Simulation summary

Within r2SCAN, an O atom (bonded to 3 Zn; 3.46 Å from the defect) at an O vacancy holding one H (charge +1; as H on metal; the missing O was bonded to 2 In and 2 Zn; nearest metals In at 2.1 Å, In at 2.3 Å, Zn at 2.5 Å, Zn at 3.1 Å and In at 3.7 Å) in amorphous indium gallium zinc oxide with an atomic ratio of In:Ga:Zn = 2:1:2 (remark: not checked against measurements; a learned potential made the glass; without the cell's charged background, about 0.2 eV higher per unit of positive charge; with the core hole its sign may differ) is found to have an initial-state contribution to the O 1s binding energy shift from the average over O atoms in the defect-free film of -0.14 eV and a change in the atom's initial-state O 1s binding energy on introducing the defect of -0.24 eV. Within r2SCAN, an O atom (bonded to 3 Ga; 3.78 Å from the defect) at an O vacancy holding one H (charge +1; as H on metal; the missing O was bonded to 3 Ga; nearest metals Ga at 1.8 Å, Ga at 2.0 Å, Ga at 2.3 Å, Ga at 3.1 Å and Ga at 3.2 Å) in amorphous form of Ga$_{2}$O$_{3}$ (remark: not checked against measurements; a learned potential made the glass; without the cell's charged background, about 0.2 eV higher per unit of positive charge; with the core hole its sign may differ) is found to have an initial-state contribution to the O 1s binding energy shift from the average over O atoms in the defect-free film of 0.60 eV and a change in the atom's initial-state O 1s binding energy on introducing the defect of -0.15 eV. An O atom (bonded to 1 In, 1 Ga and 1 Zn; 3.07 Å from the defect) at interstitial H (charge -1; as H on metal; nearest metals Zn at 1.6 Å, Zn at 1.8 Å, In at 2.7 Å, Zn at 3.2 Å and Zn at 3.6 Å) in non-crystalline InGaZnO$_{4}$ formed by cooling at 270 kelvin per picosecond was studied in r2SCAN (remark: not checked against measurements; a learned potential made the glass; the structure isn't a minimum in HSE06; usually not the lowest form at this charge; without the cell's charged background, about 0.2 eV higher per unit of positive charge; with the core hole its sign may differ), where its initial-state contribution to the O 1s binding energy shift from the average over O atoms in the defect-free film equals -0.29 eV and its change in the atom's initial-state O 1s binding energy on introducing the defect equals -0.23 eV. An O atom (bonded to 2 In and 1 Zn; 3.50 Å from the defect) at interstitial H (charge -1; as H on metal; nearest metals In at 1.7 Å, In at 2.4 Å, In at 3.1 Å, Zn at 3.3 Å and Zn at 3.6 Å) in amorphous indium gallium zinc oxide with an atomic ratio of In:Ga:Zn = 4:2:3 was studied in r2SCAN (remark: not checked against measurements; a learned potential made the glass; usually not the lowest form at this charge; without the cell's charged background, about 0.2 eV higher per unit of positive charge; with the core hole its sign may differ), where its initial-state contribution to the O 1s binding energy shift from the average over O atoms in the defect-free film equals -0.11 eV and its change in the atom's initial-state O 1s binding energy on introducing the defect equals -0.06 eV. Within r2SCAN, an O atom (bonded to 2 Ga and 1 Zn; 2.71 Å from the defect) at interstitial H (charge -1; as a hydroxyl; nearest metals Ga at 2.4 Å, Zn at 2.5 Å, Zn at 2.5 Å, Zn at 2.6 Å and Zn at 3.0 Å) in amorphous Ga-Zn oxide (Ga:Zn = 1:2) (remark: not checked against measurements; a learned potential made the glass; it may ionize in a larger cell; metals trap two of the electrons, and in HSE06 such forms are almost never as stable as charge +1; without the cell's charged background, about 0.2 eV higher per unit of positive charge; with the core hole its sign may differ) is found to have an initial-state contribution to the O 1s binding energy shift from the average over O atoms in the defect-free film of 0.24 eV and a change in the atom's initial-state O 1s binding energy on introducing the defect of -0.15 eV. An O atom (bonded to 1 In and 2 Ga; to 2 Ga without the defect; 2.57 Å from the defect) at an O vacancy holding one H (charge -1; as H on metal; the missing O was bonded to 2 In and 1 Ga; nearest metals In at 1.4 Å, In at 1.8 Å, Ga at 2.3 Å, Zn at 3.4 Å and Zn at 3.4 Å) in amorphous indium gallium zinc oxide with an atomic ratio of In:Ga:Zn = 1:3:2 was studied in r2SCAN (remark: not checked against measurements; a learned potential made the glass; metals trap two of the electrons, and in HSE06 such forms are almost never as stable as charge +1; without the cell's charged background, about 0.2 eV higher per unit of positive charge; with the core hole its sign may differ), where its initial-state contribution to the O 1s binding energy shift from the average over O atoms in the defect-free film equals -0.15 eV and its change in the atom's initial-state O 1s binding energy on introducing the defect equals 0.21 eV. An O atom (bonded to 2 In and 1 Ga; 3.24 Å from the defect) at interstitial H (charge -1; as H on metal; nearest metals In at 1.8 Å, Ga at 1.9 Å, Zn at 3.3 Å, In at 3.4 Å and In at 3.4 Å) in amorphous In-Ga-Zn oxide (In:Ga:Zn = 2:2:1) was studied in r2SCAN (remark: not checked against measurements; a learned potential made the glass; usually not the lowest form at this charge; includes a lasting rearrangement of the glass; without the cell's charged background, about 0.2 eV higher per unit of positive charge; with the core hole its sign may differ), where its initial-state contribution to the O 1s binding energy shift from the average over O atoms in the defect-free film equals -0.05 eV and its change in the atom's initial-state O 1s binding energy on introducing the defect equals 0.04 eV. Within r2SCAN, an O atom (bonded to 4 In; 2.38 Å from the defect) at an O vacancy holding two H (charge 0; as two H on metals; the missing O was bonded to 4 In; nearest metals In at 2.0 Å, In at 2.2 Å, In at 2.3 Å, In at 2.6 Å and In at 3.7 Å) in amorphous form of In$_{2}$O$_{3}$ (remark: not checked against measurements; a learned potential made the glass; with the core hole its sign may differ) is found to have an initial-state contribution to the O 1s binding energy shift from the average over O atoms in the defect-free film of 0.04 eV and a change in the atom's initial-state O 1s binding energy on introducing the defect of 0.10 eV. Within r2SCAN, an O atom (bonded to 1 Ga and 2 Zn; 3.41 Å from the defect) at interstitial H (charge -1; as H on metal; nearest metals Zn at 1.7 Å, Ga at 1.7 Å, Zn at 3.1 Å, Ga at 3.2 Å and Zn at 3.2 Å) in amorphous Ga-Zn mixed oxide with a molar Ga-to-Zn ratio of 5:1 (remark: not checked against measurements; a learned potential made the glass; usually not the lowest form at this charge; includes a lasting rearrangement of the glass; without the cell's charged background, about 0.2 eV higher per unit of positive charge; with the core hole its sign may differ) is found to have an initial-state contribution to the O 1s binding energy shift from the average over O atoms in the defect-free film of -0.69 eV and a change in the atom's initial-state O 1s binding energy on introducing the defect of -0.09 eV. An O atom (bonded to 3 In and 1 Zn; 3.19 Å from the defect) at an O vacancy (charge +2; the missing O was bonded to 2 In and 2 Zn; nearest metals In at 2.1 Å, Zn at 2.6 Å, Zn at 2.6 Å, In at 2.7 Å and Zn at 3.2 Å) in amorphous In-Zn mixed oxide with a molar In-to-Zn ratio of 1:3 was studied in r2SCAN (remark: not checked against measurements; a learned potential made the glass; includes a lasting rearrangement of the glass; without the cell's charged background, about 0.2 eV higher per unit of positive charge; with the core hole its sign may differ), where its initial-state contribution to the O 1s binding energy shift from the average over O atoms in the defect-free film equals 0.26 eV and its change in the atom's initial-state O 1s binding energy on introducing the defect equals 0.41 eV. An O atom (bonded to 3 In and 1 Zn; 3.46 Å from the defect) at an O vacancy holding one H (charge -1; as H on metal; the missing O was bonded to 2 In, 1 Ga and 1 Zn; nearest metals Zn at 1.8 Å, In at 1.8 Å, Zn at 2.5 Å, In at 2.7 Å and In at 3.5 Å) in amorphous In-Ga-Zn oxide (In:Ga:Zn = 4:1:1) was studied in r2SCAN (remark: not checked against measurements; a learned potential made the glass; it may ionize in a larger cell; metals trap two of the electrons, and in HSE06 such forms are almost never as stable as charge +1; without the cell's charged background, about 0.2 eV higher per unit of positive charge; with the core hole its sign may differ), where its initial-state contribution to the O 1s binding energy shift from the average over O atoms in the defect-free film equals 0.40 eV and its change in the atom's initial-state O 1s binding energy on introducing the defect equals -0.20 eV. Within r2SCAN, an O atom (bonded to 4 Zn; 3.45 Å from the defect) at interstitial H (charge -1; as a hydroxyl; nearest metals Zn at 2.3 Å, In at 2.6 Å, In at 2.8 Å, Zn at 2.9 Å and In at 2.9 Å) in amorphous In-Ga-Zn oxide (In:Ga:Zn = 5:1:6) (remark: not checked against measurements; a learned potential made the glass; it may ionize in a larger cell; metals trap two of the electrons, and in HSE06 such forms are almost never as stable as charge +1; without the cell's charged background, about 0.2 eV higher per unit of positive charge; with the core hole its sign may differ) is found to have an initial-state contribution to the O 1s binding energy shift from the average over O atoms in the defect-free film of 0.08 eV and a change in the atom's initial-state O 1s binding energy on introducing the defect of -0.01 eV. An O atom (bonded to 1 Ga and 3 Zn; 2.96 Å from the defect) at an O vacancy holding one H (charge -1; as H on metal; the missing O was bonded to 1 In, 1 Ga and 1 Zn; nearest metals Ga at 2.1 Å, Zn at 2.3 Å, Zn at 3.1 Å, In at 3.4 Å and Zn at 3.5 Å) in amorphous indium gallium zinc oxide with an atomic ratio of In:Ga:Zn = 1:3:6 was studied in r2SCAN (remark: not checked against measurements; a learned potential made the glass; it may ionize in a larger cell; metals trap two of the electrons, and in HSE06 such forms are almost never as stable as charge +1; without the cell's charged background, about 0.2 eV higher per unit of positive charge; with the core hole its sign may differ), where its initial-state contribution to the O 1s binding energy shift from the average over O atoms in the defect-free film equals 0.28 eV and its change in the atom's initial-state O 1s binding energy on introducing the defect equals -0.08 eV. Within r2SCAN, an O atom (bonded to 1 In, 2 Ga and 1 Zn; 3.17 Å from the defect) at interstitial H (charge +1; as a hydroxyl; nearest metals Ga at 2.3 Å, Zn at 2.5 Å, In at 2.7 Å, Ga at 2.7 Å and Zn at 2.8 Å) in amorphous indium gallium zinc oxide with an atomic ratio of In:Ga:Zn = 2:1:1 (remark: not checked against measurements; a learned potential made the glass; without the cell's charged background, about 0.2 eV higher per unit of positive charge; with the core hole its sign may differ) is found to have an initial-state contribution to the O 1s binding energy shift from the average over O atoms in the defect-free film of 0.75 eV and a change in the atom's initial-state O 1s binding energy on introducing the defect of 0.22 eV. An O atom (bonded to 3 Ga; 3.80 Å from the defect) at interstitial H (charge +1; as a hydroxyl; nearest metals Ga at 2.4 Å, Ga at 2.6 Å, In at 2.7 Å, Ga at 2.9 Å and Ga at 3.6 Å) in amorphous In-Ga mixed oxide with a molar In-to-Ga ratio of 1:5 was studied in r2SCAN (remark: not checked against measurements; a learned potential made the glass; without the cell's charged background, about 0.2 eV higher per unit of positive charge; with the core hole its sign may differ), where its initial-state contribution to the O 1s binding energy shift from the average over O atoms in the defect-free film equals 0.07 eV and its change in the atom's initial-state O 1s binding energy on introducing the defect equals -0.02 eV. An O atom (bonded to 3 Ga; 3.01 Å from the defect) at an O vacancy holding one H (charge +1; as H on metal; the missing O was bonded to 3 Ga; nearest metals Ga at 1.8 Å, Ga at 2.0 Å, Ga at 2.3 Å, Zn at 3.2 Å and Ga at 3.3 Å) in amorphous Ga-Zn mixed oxide with a molar Ga-to-Zn ratio of 2:1 was studied in r2SCAN (remark: not checked against measurements; a learned potential made the glass; without the cell's charged background, about 0.2 eV higher per unit of positive charge; with the core hole its sign may differ), where its initial-state contribution to the O 1s binding energy shift from the average over O atoms in the defect-free film equals 0.45 eV and its change in the atom's initial-state O 1s binding energy on introducing the defect equals 0.03 eV.